Computed values

Ge3≡Ge• dangling bond near the GeO2/Ge(001) interface, 0.9 Å into the Ge from interface 1, total charge 0, reaction: Ge-Cl + H2O → Ge-OH + HCl by RPBE (remark: one path at one site in one model; not checked against measurements) => forward barrier 0.83 eV
diffusion of the pair of substitutional Mo and a vacancy on Si sites along the Σ11 (113)[1-10] symmetric tilt grain boundary in fluorite NiSi2 by RPBE (remark: not checked against measurements) => migration barrier (along [1-10]) 1.72 eV, migration barrier (along [33-2]) 2.12 eV
ordered PbZr0.5Ti0.5O3 in #160, Ag incorporated on the Zr sublattice (Ag_Zr) by DD-RSH-CAM (remark: less sure for a partly filled d or f shell) => transition level above valence band (+3/+2) 0.81 eV, transition level below conduction band (+3/+2) 3.61 eV, transition level above valence band (+2/-2) 0.88 eV, transition level below conduction band (+2/-2) 3.54 eV, transition level above valence band (-2/-3) 1.07 eV, transition level below conduction band (-2/-3) 3.35 eV
diamond (carbon), Sn-vacancy pair (Sn_C–V_C), charge -1, spin 1/2, about C2h symmetry, nucleus: C with 4 C at 1.52 to 1.56 Å, 1.52 Å from the atom with the most spin, mean of 4 alike by HSE06 => principal ¹³C hyperfine value (smallest in size) -5.98 MHz, principal ¹³C hyperfine value (middle in size) -9.39 MHz, principal ¹³C hyperfine value (largest in size) -10.4 MHz, core-polarization part of the isotropic ¹³C hyperfine coupling -0.52 MHz
germanium, In-F pair (In_Ge–F_i), in its lowest form at each charge by r2SCAN => lowest principal value of the elastic dipole (positive if it expands the crystal) (charge 0) 9.1 eV, middle principal value of the elastic dipole (positive if it expands the crystal) (charge 0) 10.1 eV, highest principal value of the elastic dipole (positive if it expands the crystal) (charge 0) 15.6 eV
W diffusion along the Σ13 (31-40)[0001] symmetric tilt grain boundary in hcp Ru by RPBE (remark: the same calculation in r2SCAN missed its lab check) => activation energy including any defect formation (along [0001]) 2.83 eV, activation energy including any defect formation (along [5-720]) 2.90 eV
rhodium silicide in #62, P interstitial (P_i), most stable site, P taken from PH3 with release of H2 by PBEsol on rescaled r2SCAN geometries (remark: not checked against measurements; the lowest interstitial has a host atom off its site, which may take a high barrier to reach; in the undisturbed crystal it would dissolve less, bind to vacancies more strongly and perhaps move faster) => solution energy (without zero-point energy) 2.61 eV, solution energy (with zero-point energy from r2SCAN) 2.44 eV
reaction H2* + Cl* → HCl* + H* on Co/Si-terminated CoSi(100) precovered with 8.5 Cl per nm², 1.17 nm² cell by rev-vdW-DF2 (remark: the barrier may be too high, as the path starts above the reactants' lowest state; the surface itself rearranges) => H-H distance in the transition state (breaking bond) 0.97 Å, H-Cl distance in the transition state (forming bond) 1.79 Å, magnitude of the transition state's imaginary frequency (rigid slab) 134 cm-1, net Bader charge on the adsorbate in the transition state -0.37 e, zero-point correction to the forward barrier -0.07 eV
Si(110) covered with hydrogen except at the reacting site, band of the bend of SiH bonded to Ge and two Si (2 modes per cell) beside the reacting site before the step SiH4(g) → SiH3* + H* (at two bonded surface atoms (bare Ge and bare Ge)), 1.3 nm² cell by rev-vdW-DF2 => harmonic wavenumber (intensity-weighted mean) 595 cm-1
amorphous Ga-Zn-O with Ga:Zn = 1:2, Zn atom (neighbours O at 1.82, 1.84 and 1.97 Å; nearest metal Zn at 2.75 Å; 2.13 Å from the defect) at an O vacancy (charge +2; the missing O was bonded to 2 Ga and 2 Zn; nearest metals Zn at 2.1 Å, Ga at 2.5 Å, Ga at 2.6 Å, Ga at 2.6 Å and Zn at 2.7 Å) by r2SCAN ΔSCF (remark: not checked against measurements; a learned potential made the glass; without the cell's charged background, about 0.2 eV higher per unit of positive charge) => core-level Zn 2p binding-energy shift (relative to its element's mean in the defect-free film) 0.13 eV
SiO2(101) (α-cristobalite, 4.9 single silanols/nm²), band of the bend of OH bonded to Mg and Si (mixed with the motion of the slab's own bonds; one mode per cell) at the reacting site after the step Mg-O-H* + Hf(NMe2)4 → Mg-O-Hf(NMe2)3* + HNMe2 (earlier: MgCp2 binds at O-H and loses Cp as CpH, then H2O replaces the grafted group's Cp with OH, releasing CpH), 1.6 nm² cell by PBEsol (remark: not checked against measurements; the product may have lower forms) => infrared intensity (per cell, field normal to the surface) 43 km/mol
c-boron nitride, Cu on the B site, q = -1, S = 1/2, n_def = 1 × 10²⁰ cm⁻³, T = 300 K, RTA solution, no scattering by free electrons or holes by r2SCAN + T-matrix and Boltzmann transport (remark: this method missed its lab check on dopants that give free carriers; the defect's scattering is probably a little low; leaves out scattering by the defect's spin or reorientation; rough, as its electronic state depends on the k-points; the force constants are rough) => phonon frequency (below which 50% of the heat is carried) 10 THz, phonon mean free path (below which 50% of the heat is carried) 70 nm
HO2⁻-mediated cleavage of the Si-N bond of the silicon nitride cluster model Si(NH2)F2-N(SiH3)2 in water, the O-O bond of HO2⁻ staying intact, 3 further explicit waters, etchant at 1 mol/L, associative path by LC-ωPBE-D3(BJ)/SMD//B3LYP-D4 (remark: this method missed its lab check; no saddle was found, so a constrained structure stands in for it) => Gibbs energy of the first transition state relative to the separated reactants (Si-O forms, 25 °C) 28.3 kJ/mol
V_Se with an added H in the near-interface region of amorphous Al2O3 on a WSe2 monolayer, 1.6 Å into the monolayer WSe2 from interface 1 by HSE06+D3(BJ) (remark: one site in one model; includes a wider rearrangement of the stack; the passivant doesn't stay bonded at the defect; the defect moves or rebonds away from this site; its depth differs with its charge; not checked against measurements) => passivation reaction energy (negative if exothermic) exchanging atoms with H2 molecules (Fermi level at mid-gap of monolayer WSe2) -0.60 eV
monoclinic hafnia in #14, C-Cu pair (C_O–Cu_i), charge -1, on the O site with 4 Hf at 2.14 to 2.25 Å, atom: Cu with 3 O at 1.90 to 2.44 Å, 1 C at 1.92 Å and 5 Hf at 2.57 to 2.81 Å, part of the defect by HSE06 ΔSCF on r2SCAN geometries (remark: such values missed their lab check, which had only other elements) => core-level Cu 2p binding-energy shift (relative to Cu on Hf's site at charge -3) 2.88 eV
amorphous In-Ga-Zn oxide (In:Ga:Zn = 3:1:1), O atom (bonded to 2 In and 2 Zn; 3.81 Å from the defect) at interstitial H (charge +1; as a hydroxyl; nearest metals In at 2.4 Å, Zn at 2.6 Å, In at 2.6 Å, In at 2.9 Å and Ga at 3.0 Å) by HSE06 on r2SCAN geometries (remark: such values missed their lab check; a learned potential made the glass) => quadrupole coupling C_Q of ¹⁷O 3.29 MHz
neutral Ti–O bond hydrolysis in Ti(OH)3–OTi(OH)3 (TiO2 cluster model) in water, no further explicit waters, etchant at 1 mol/L, hydrolysis by ωB97M-V/SMD//B3LYP-D4 (remark: this method missed its lab check; the change with temperature is unreliable; the metal has fewer neighbors than in many solids, so may react far more easily than its film; the metal may hold too few waters; ωB97M-V's barriers on metals are below measured ones; forms with a further bridge, which can be much lower, were left out) => Gibbs energy barrier at 80 °C (largest rise from the reactants or any minimum reached first) 51.7 kJ/mol, log10 of the Eyring rate per bond in s⁻¹ (80 °C, in pure water) 5.2, Gibbs energy barrier at 160 °C (largest rise from the reactants or any minimum reached first) 60.1 kJ/mol, log10 of the Eyring rate per bond in s⁻¹ (160 °C, in pure water) 5.7
amorphous In-Zn-O with In:Zn = 2:1, O atom (of a hydroxyl; neighbours In at 2.21 Å (which has 6 O), In at 2.30 Å (5 O), In at 2.37 Å (6 O); H at 0.970 Å; 0.97 Å from the defect) at interstitial H (charge +1; as a hydroxyl; nearest metals In at 2.6 Å, In at 2.6 Å, In at 2.9 Å, In at 3.4 Å and In at 3.5 Å) by r2SCAN with half a core hole (remark: such values missed their lab check; a learned potential made the glass) => shift of the onset of the O K-edge absorption (relative to the same atom without the defect) 2.38 eV, shift of the centroid of the O K-edge absorption (relative to the same atom without the defect) 1.45 eV
amorphous In-Ga-O with In:Ga = 1:1, In atom (bonded to 5 O; 2.46 Å from the defect) at interstitial H (charge -1; as H on metal; nearest metals In at 1.8 Å, In at 2.2 Å, In at 2.5 Å, Ga at 3.0 Å and Ga at 3.2 Å) by LAK on r2SCAN geometries (remark: such values missed their lab check, which had only other elements; a learned potential made the glass; usually not the lowest form at this charge) => quadrupole coupling C_Q of ¹¹⁵In -249 MHz
crystalline Si3Ge (P-4m2) with 3.8×10²⁰ cm⁻³ of Bi impurities at 3.12% Ge-site occupancy, ordered alloy, periodic array of neutral dopants, at the undoped r2SCAN lattice, no spin-orbit coupling by TASK on r2SCAN geometries (remark: not checked against measurements) => shift on doping of the lowest level into which the conduction band edge splits -0.164 eV, spectral weight of the lowest level into which the conduction band edge splits 88 %, shift on doping of the second-lowest level into which the conduction band edge splits 0.307 eV, spectral weight of the second-lowest level into which the conduction band edge splits 8 %
amorphous In-Ga-Zn oxide (In:Ga:Zn = 2:3:1), Ga atom (bonded to 4 O; to 5 O without the defect; 3.70 Å from the defect) at interstitial H (charge -1; as a hydroxyl; nearest metals Ga at 2.3 Å, Zn at 2.5 Å, Zn at 2.8 Å, Ga at 2.9 Å and In at 2.9 Å) by LAK on r2SCAN geometries (remark: such values missed their lab check; a learned potential made the glass; it may ionize in a larger cell; metals trap two of the electrons, and in HSE06 such forms are almost never as stable as charge +1) => quadrupole coupling C_Q of ⁷¹Ga -24.7 MHz
fluorine impurity at the CSL Σ5 (210)[001] symmetric tilt boundary in fcc gold, one solute atom per 0.76 nm² by PBEsol (remark: only its sign in r2SCAN was checked against measurements) => Rice-Wang change in the work of separation per solute atom (negative if embrittling) (solute at its most stable site on either fracture surface) -1.01 eV
[Au(C3H4N2)2(H2O)2]³⁺(aq), square planar, singlet, ligand bound by 2 ring N, protonated at ring N ×2; ligand, in any protonation state: pyrazole by B3LYP-D4/C-PCM with 12 explicit outer waters => mean bond length from Au to the ligand's ring N 1.999 Å, mean bond length from Au to water 2.007 Å, number of hydrogen bonds donated to the outer waters 6, number of hydrogen bonds accepted from the outer waters 0.00
F_O in amorphous In-Ga-Zn-O (In:Ga:Zn = 10:1:1) by DD-PBE0 (remark: a learned potential made the glass; not checked against measurements; the sites that gave a value needn't be typical; some of the neutral vacancies are shallow in r2SCAN, and may ionise in a larger cell) => standard deviation over sites of the Fermi level, counted upwards from the conduction band minimum, at which the ion takes two electrons and parts into a neutral O vacancy and a distant ion (charge +1) 0.30 eV